Calculated properties

[PBEsol ΔSCF on r2SCAN geometries] W(110)–amorphous Al2O3–W(110) junction with O added at an areal density of 6.2 nm⁻², Al atom (bonded to 6 O at 1.76 to 2.17 Å; bonded to the added O; 3.6 Å into the amorphous Al2O3 from the electrode's outer plane) at interstitial O (1.4 Å outside the electrode's outer plane) in a stack (remark: atoms' shifts narrowly missed their lab check; one small model of the interface; the stack has a lower, rebuilt form; the oxide's binding energies are probably too high): Fermi-level-referenced Al 2p binding energy (calibrated with one measured line) = 75.20 eV
[r2SCAN ΔSCF on HSE06 geometries] (001)-oriented monoclinic HfO2 on amorphous SiO2, added Al atom (bonded to 3 O at 1.90 to 2.03 Å and 1 Al at 2.69 Å; 1.3 Å into the monoclinic HfO2 from the interface) at an O vacancy with 2 Al in place of 2 Hf beside it (charge -2; 1.3 Å into the monoclinic HfO2 from the interface) in a stack (remark: atoms' shifts narrowly missed their lab check; one small model of the interface; includes a wider rearrangement of the stack): core-level Al 2p binding energy (from the valence band maximum of monoclinic HfO2, calibrated to one measured line) = 70.91 eV
[r2SCAN ΔSCF on HSE06 geometries] non-crystalline HfO2 layer over a non-crystalline In2O3 underlayer, added Al atom (bonded to 5 O at 1.84 to 1.91 Å; 0.3 Å into the amorphous In2O3 from the interface) at Al on In's site with added H (charge +1; 1.0 Å into the amorphous HfO2 from the interface) in a stack (remark: atoms' shifts narrowly missed their lab check; one small model of the interface): Al 2p BE vs. amorphous In2O3 VBM (calibrated to one measured line) = 72.49 eV